DFT results

| compound | system | theory | remark | hafnium character of the conduction band edge [%] | conduction-band-edge spin splitting ΔEc (minority − majority) [eV] |
|---|---|---|---|---|---|
| Ga-site-doped GaAs (F-43m) with 6.9×10²⁰ Hf atoms per cm³ (3.12% of that sublattice) | periodic array of neutral dopants, at the undoped r2SCAN lattice, no spin-orbit coupling | LAK on r²SCAN geometries | not checked against measurements | 0.1 | 0.006 |